## La2Rh3Ir2B4 (Fmmm, No. 69)
r²SCAN results
real permittivity ε′ at 633 nm: 5.1
optical dielectric constant (imaginary part, 633 nm): 19